Simulation summary

formula, space group, system, method, remark, result, experiment
YSH, "P-6m2, hexagonal", "(11-20) biaxial strain, ε = -1.6%", DD-r2SCANH, -, calculated band gap 2.7 eV, -
Ba4SbBiO, I4mm, -, SevenNet-0 (machine-learned potential), -, bulk modulus 31 GPa, -
wurtzite magnesium telluride, "P63mc, hexagonal", uniaxial [11-20] strain of -2%, HSE06, -, "calculated smallest direct gap 3.257 eV; energy relative to the unstrained cell 1.619 meV/atom; uniaxial stress, positive in tension -0.769 GPa", "unstrained MgTe (β, wurtzite, P63mc): band gap 3.49 eV (direct)"
Ba3SnO, "Pm-3m, cubic", constrained to the Sr3SnO lattice, PBEsol, -, lowest optical phonon at the zone centre (negative if imaginary) 17.19 cm⁻¹, -
ordered RbBa0.5Sr0.5I3, "R3, rhombohedral", -, PBEsol, -, hole mass (harmonic mean over directions) 0.937 m_e; shear modulus (Hill average) 3.55 GPa; Young's modulus (Hill average) 9.78 GPa; elastic constant C11 20.41 GPa; elastic constant C12 13.82 GPa; elastic constant C13 10.84 GPa, -
WMoGe2Si2, Amm2, -, LDA, -, volume 14 Å³ per atom, -
CsYSeTe, R3m, -, PBEsol, -, elastic Debye temperature 200.3 K, -
MoRu3Si2, P4/mmm, -, SG4, -, formation energy -0.6 eV per atom, -
TiNb2Sb, P42/mmc, -, r2SCAN+D3(BJ)-ATM+SOC, -, density of states within about 0.2 eV of the Fermi level 1.178 states/eV per atom, -
ordered Zn0.25Cd0.75AsP, "P1, triclinic", -, PET-MAD-S 1.6 (machine-learned potential), -, formation energy -0.1 eV per atom, -
Ta8CoSi3, P422, -, PBEsol+DMFT, -, largest lasting moment of a d shell in the paramagnet 0.177 μB; largest instantaneous moment of a d shell 1.471 μB; mass enhancement of the quasiparticles 1.049, -
Ti2SiN, "R-3m, rhombohedral", -, PBEsol, -, formation energy -1.3 eV per atom, -
Nb3Co2Cu, "P-3m1, trigonal", uniaxial [11-20] strain of +1%, MACE-MPA-0 (machine-learned potential), -, volume 15 Å³ per atom, -
Au3In, "Pmmn, orthorhombic", at 3 GPa, rMS-RPBEl, -, calculated band gap 0.0 eV, -
TiV2Sn, "Ama2, orthorhombic", -, PBEsol, without LO-TO splitting, highest zone-center phonon frequency 283 cm⁻¹, -
Hf2GaN, "R3m, rhombohedral", at 7.5 GPa, r²SCAN, -, "density of states within about 0.2 eV of the Fermi level 0.314 states/eV per atom; mean Fermi velocity 5.643 10⁵ m/s; Drude plasma energy (mean over directions) 4.479 eV; Drude plasma energy (in the basal plane) 4.917 eV; Drude plasma energy (along c) 3.442 eV; resistivity times mean free path, ρλ (mean over directions) 15.42 10⁻¹⁶ Ω m²", -
Sn3Cu2In, "P-6m2, hexagonal", -, PET-OMat-S (machine-learned potential), without LO-TO splitting, highest zone-center phonon frequency 167 cm⁻¹, -
In2AlN2P, P3m1, -, r²SCAN, -, volume 17 Å³ per atom, -
InAsO2, "R-3m, rhombohedral", -, LDA, -, formation energy -1.2 eV per atom, -
ordered GaP0.5Sb0.5, "R3m, rhombohedral", -, PBEsol, -, lowest optical phonon at the zone centre (negative if imaginary) 54.46 cm⁻¹; mean lattice thermal conductivity at 300 K 21.25 W/(m K); lattice thermal conductivity across the c axis at 300 K 22.65 W/(m K); lattice thermal conductivity along the c axis at 300 K 18.45 W/(m K); mean lattice thermal conductivity at 300 K with a single isotope of each element 21.81 W/(m K), -
K2SeI4, "I4/mmm, tetragonal", [001]–[110] shear strain: +1.12%, r2SCAN-L, -, energy relative to the unstrained cell 0.071 meV/atom; shear stress 0.042 GPa, -
TaRhCu2, "I4/mmm, tetragonal", -, r²SCAN, -, resistivity at 300 K 42 μΩ cm, -
In4BiSb3S12, "Pm, monoclinic", -, r²SCAN, -, density 4.797 g/cm³; mean distance to the nearest neighbour 2.557 Å; lattice constant a 9.403 Å; lattice constant b 3.867 Å; lattice constant c 13.51 Å; β of the conventional cell 90.36 °, -
ordered Hf0.2Zr0.8, "Immm, orthorhombic", "+2% biaxial strain parallel to (010), zero out-of-plane strain", PBEsol, -, lowest optical phonon at the zone centre (negative if imaginary) 70.67 cm⁻¹, -